Calculated properties

amorphous SiO2 with a methylated surface, used as a model of SiOCH, having 2.8 Si-CH3 and 1.4 OH per square nanometer, reaction O-H* + Ru(EtCp)2 → O-Ru(EtCp)* + EtCpH (Ru(EtCp)2 = bis(ethylcyclopentadienyl)ruthenium) at a full inhibitor layer of (3-aminopropyl)triethoxysilane (bound by APTES + H* → SiC7H18NO2* + C2H6O; 0.7 per nm²), 10 Pa gas pressure, 1.45 nm² cell / transition-state theory on ωB97M-V//r2SCAN+rVV10 (remark: not checked against measurements; one patch of a glass that a learned potential made; the slab may have a lower form; with estimated vibrations) / log10 of the net rate per site in s⁻¹, ignoring competing reactions (150 °C) -26.8 / log10 of the net rate per site in s⁻¹, ignoring competing reactions (250 °C) -21.3 / log10 of the net rate per site in s⁻¹, ignoring competing reactions (350 °C) -18.0
bare W(110) slab, reaction MoO2(acac)2 → MoO(acac)2* + O* (MoO2(acac)2 = bis(acetylacetonato)dioxomolybdenum) at a full inhibitor layer of acetylacetone (enol) (bound by Hacac → C5H7O2* + ½ H2; 2.7 per nm²), 10 Pa gas pressure, 1.48 nm² cell / transition-state theory on rev-vdW-DF2//r2SCAN+rVV10 (remark: not checked against measurements; from a constrained structure, not a true saddle; other bonds change too; the inhibitors move aside, over an unknown barrier; the product can fall back, so it assumes a further step that takes 1 s; the top may be a constrained point on the way into the layer; with estimated vibrations) / log10 of the net rate per site in s⁻¹, ignoring competing reactions (150 °C) -8.9 / log10 of the net rate per site in s⁻¹, ignoring competing reactions (250 °C) -11.0 / log10 of the net rate per site in s⁻¹, ignoring competing reactions (350 °C) -12.3
hydroxylated monoclinic ZrO2(-111), with 4.5 bridging OH per nm², carrying the product of O-H* + Mo(NMe2)4 → O-Mo(NMe2)3* + HNMe2, reaction Mo(NMe2)3* + H2 → MoH(NMe2)2* + HNMe2 (with further changes of bonds), 1.33 nm² cell, gas at 10 Pa / transition-state theory on ωB97M-V//r2SCAN+rVV10 (remark: not checked against measurements; a barrierless path may exist; a structure isn't fully relaxed; the precursor's own reaction is doubtful) / log10 of the reverse rate constant in s⁻¹ (250 °C) 6.1
bare Ru(0001) slab, bis(ethylcyclopentadienyl)ruthenium adsorbed on a full inhibitor layer of hexanethiol (bound by HexSH → C6H13S* + ½ H2; 5.7 per nm²), less one molecule per cell,, lateral cell area: 1.57 nm² / rev-vdW-DF2//r2SCAN+rVV10 (remark: not checked against measurements) / molecular adsorption energy (negative if bound) -0.57 eV
hydrogen-terminated silicon (110) surface with one H atom on each topmost Si, reaction Si-H* + Ge2H6 → Si-GeH3* + GeH4, 10 Pa gas pressure, 1.25 nm² cell / transition-state theory on ωB97M-V//r2SCAN+rVV10 (remark: r2SCAN+rVV10 missed its lab check on sticking probabilities; a lower path may exist; an upper limit; with estimated vibrations) / log10 of the net rate per site in s⁻¹, ignoring competing reactions (150 °C) -29.5 / log10 of the net rate per site in s⁻¹, ignoring competing reactions (250 °C) -23.7 / log10 of the net rate per site in s⁻¹, ignoring competing reactions (350 °C) -19.8 / log10 of the net rate per site in s⁻¹, ignoring competing reactions (450 °C) -16.9
bare Mo(110) slab, reaction Al(iBu)3 → Al(iBu)2* + iBu* (Al(iBu)3 = triisobutylaluminium) at a full inhibitor layer of aniline (bound by aniline → C6H6N* + ½ H2; 2.6 per nm²), less one molecule per cell,, 10 Pa gas pressure, 1.54 nm² cell / transition-state theory on r2SCAN+rVV10 (remark: not checked against measurements; with estimated vibrations) / Arrhenius activation energy of the reaction from the adsorbed state (250 °C) 0.27 eV / log10 of the prefactor of the reaction from the adsorbed state in s⁻¹ (250 °C) 11.9 / log10 of the rate constant of the reaction from the adsorbed state in s⁻¹ (250 °C) 9.3 / log10 of the reverse rate constant in s⁻¹ (250 °C) 7.5 / log10 of the forward rate per site in s⁻¹, ignoring the reverse reaction (250 °C) 4.2
bare Cu(111), reaction HfCp(OMe)3 → Hf(C5H5)(OMe)2* + OMe* (HfCp(OMe)3 = (cyclopentadienyl)trimethoxohafnium) at a full inhibitor layer of acetylacetone (enol) (bound by Hacac → C5H7O2* + ½ H2; 2.7 per nm²), 1.48 nm² cell, gas at 10 Pa / transition-state theory on optB88-vdW//r2SCAN+rVV10 (remark: not checked against measurements; a product has no bond to the surface, and might desorb; an unconfirmed saddle; the inhibitors move aside, over an unknown barrier; with estimated vibrations) / log10 of the reverse rate constant in s⁻¹ (250 °C) 6.2
amine-functionalized monoclinic HfO2(001) bearing 3.8 bridging NH2 and 3.8 bridging OH groups per square nanometer, reaction Ru(tmm)(CO)3 → Ru(tmm)(CO)2* + CO (Ru(tmm)(CO)3 = tricarbonyl(trimethylenemethane)ruthenium), lateral cell area: 1.06 nm² / optB88-vdW//r2SCAN+rVV10 (remark: r2SCAN+rVV10 missed its lab check on barriers; a lower path may exist; a lower, reacted state exists; the slab has a lower form) / activation barrier (from the adsorbed state) 1.58 eV
bare (100) face of TiN, reaction ZnEt2 → ZnEt* + Et* (ZnEt2 = diethylzinc) at a full inhibitor layer of butanethiol (bound by BuSH → C4H9S* + ½ H2; 5.6 per nm²), less one molecule per cell,, 10 Pa gas pressure, 1.78 nm² cell / transition-state theory on rev-vdW-DF2//r2SCAN+rVV10 (remark: not checked against measurements; from a constrained structure, not a true saddle; other bonds change too; the inhibitors move aside, over an unknown barrier; the product can fall back, so it assumes a further step that takes 1 s; the reference layer relaxed to a lower form; the top may be a constrained point on the way into the layer; with estimated vibrations) / log10 of the net rate per site in s⁻¹, ignoring competing reactions (150 °C) -14.9 / log10 of the net rate per site in s⁻¹, ignoring competing reactions (250 °C) -14.6 / log10 of the net rate per site in s⁻¹, ignoring competing reactions (350 °C) -14.4
amorphous MoO3 with 4.1 OH per nm² (a model of molybdenum's native oxide), reaction O-H* + Ru(EtCp)2 → O-Ru(EtCp)* + EtCpH (Ru(EtCp)2 = bis(ethylcyclopentadienyl)ruthenium) at a full inhibitor layer of butylphosphonic acid (bound by BuPO3H2 + OH* → PC4H10O3* + H2O; 3.4 per nm²), less one molecule per cell,, 1.46 nm² cell / rev-vdW-DF2//r2SCAN+rVV10 (remark: not checked against measurements; a spectator ligand has slipped on or left its metal; a structure isn't fully relaxed; one patch of a glass that a learned potential made; the reference layer relaxed to a lower form) / reaction energy (from the separated reactants to the adsorbed products) 1.34 eV
bare Ta(110) slab, reaction SiMe3(NMe2) → SiMe3* + NMe2* (SiMe3(NMe2) = (dimethylamino)trimethylsilane), 10 Pa gas pressure, 1.23 nm² cell / transition-state theory on rev-vdW-DF2//r2SCAN+rVV10 (remark: this method missed its lab check on sticking probabilities; a higher saddle may lie on the way; an unconfirmed saddle; crowded by its periodic images; the product can fall back, so it assumes a further step that takes 1 s; with estimated vibrations) / log10 of the net rate per site in s⁻¹, ignoring competing reactions (150 °C) 1.3 / log10 of the net rate per site in s⁻¹, ignoring competing reactions (250 °C) 0.4 / log10 of the net rate per site in s⁻¹, ignoring competing reactions (350 °C) -0.4 / log10 of the net rate per site in s⁻¹, ignoring competing reactions (450 °C) -2.3
amorphous WO3 with 4.1 OH per nm² (a model of tungsten's native oxide), carrying the product of O-H* + Ru(acac)3 → O-Ru(acac)2* + Hacac, H2 adsorbed, 1.46 nm² cell / transition-state theory on optB88-vdW//r2SCAN+rVV10 (remark: not checked against measurements; one patch of a glass that a learned potential made; the precursor's own reaction is doubtful) / log10 of the rate constant of molecular desorption in s⁻¹ (150 °C) 12.9 / log10 of the rate constant of molecular desorption in s⁻¹ (250 °C) 13.0 / log10 of the rate constant of molecular desorption in s⁻¹ (350 °C) 13.0 / log10 of the rate constant of molecular desorption in s⁻¹ (450 °C) 13.0
non-crystalline Al2O3 with 7.2 surface OH groups per square nanometer, reaction O-[C4H11Si]* + MoO2Cl2 → O-MoOCl2(O[C4H11Si])* at a full inhibitor layer of butylsilane (bound by SiH3(nBu) + H* → SiC4H11* + H2; 2.7 per nm²), lateral cell area: 1.11 nm² / rev-vdW-DF2//r2SCAN+rVV10 (remark: not checked against measurements; one patch of a glass that a learned potential made; the slab has a lower form) / reaction energy (from the separated reactants to the adsorbed products) -0.91 eV
hydroxylated (0001) face of hexagonal wurtzite ZnO with OH in bridging positions at 5.6 groups per nm², HfCl4 adsorbed on a full inhibitor layer of aniline (bound by aniline + OH* → C6H6N* + H2O; 4.9 per nm²), less one molecule per cell,, 10 Pa gas pressure, 1.44 nm² cell / transition-state theory on r2SCAN+rVV10 (remark: not checked against measurements; the polar slab has an unscreened field; with estimated vibrations) / log10 of the equilibrium fractional coverage by the intact molecule, ignoring reactions (250 °C) -8.0
bare Co(0001), (1,3-cyclohexadiene)(p-cymene)ruthenium adsorbed, 1.47 nm² cell / transition-state theory on r2SCAN+rVV10 (remark: a lower, reacted state exists) / Arrhenius activation energy of molecular desorption (250 °C) 1.52 eV / log10 of the prefactor of molecular desorption in s⁻¹ (250 °C) 18.8 / log10 of the rate constant of molecular desorption in s⁻¹ (150 °C) 0.7 / log10 of the rate constant of molecular desorption in s⁻¹ (250 °C) 4.2 / log10 of the rate constant of molecular desorption in s⁻¹ (350 °C) 6.5 / log10 of the rate constant of molecular desorption in s⁻¹ (450 °C) 8.2
amorphous TiO2 (4.1 OH/nm²) after O-H* + RuCp2 → O-Ru(C5H5)* + CpH, H2 adsorbed, lateral cell area: 1.46 nm² / transition-state theory on HSE06-D3(BJ)//r2SCAN+rVV10 (remark: not checked against measurements; includes a rearrangement of the surface; one patch of a glass that a learned potential made) / Arrhenius activation energy of molecular desorption (250 °C) 0.30 eV / log10 of the rate constant of molecular desorption in s⁻¹ (150 °C) 11.9 / log10 of the rate constant of molecular desorption in s⁻¹ (250 °C) 12.5 / log10 of the rate constant of molecular desorption in s⁻¹ (350 °C) 13.0